Computed values

| crystal | symmetry | theory | imaginary part of the interband dielectric function at 3 eV | imaginary part of the interband dielectric function at 5 eV |
|---|---|---|---|---|
| SmPtAl | Pnma | r²SCAN | 9.4 | 8.4 |